Calculations on the band of the symmetric Si-Cl stretch of Cl bonded to Si (one mode per cell) at the reacting site after the step O-H* + Si(nPr)Cl3 → O-SiCl3* + C3H8 on OH-terminated α-cristobalite SiO<sub>2</sub>(101) with 4.9 single Si-OH groups per nm² (cell covering 1.6 square nanometres) with GGA-PBEsol (remark: not checked against measurements; the product may have lower forms; less sure, as it couples to atoms that were held; rough, from few k-points) yield an infrared intensity (per cell, summed over both in-plane directions) of 0.4 km/mol.